At the G0W0 from r2SCAN level, sinoite (Si₂ON₂) shows a G0W0 onset of fast impact ionisation for electrons of 12.3 eV, an onset energy of fast impact ionization for holes (G0W0) of 14.9 eV, a G0W0 electron lifetime at 15 eV above the CBM of 2.62 fs and a theoretical G0W0 quasiparticle gap used in the ionisation rate calculation of 7.63 eV.